Simulation summary

Calculations on Mg3Pd2AuGa3 [P-62m] with PET-OMat-S (machine-learned potential) yield a compression modulus of 79 GPa. Calculations on Ti2TaCN2 [Imm2] with PET-OMAD-S (machine-learned potential) yield a compression modulus of 262 GPa.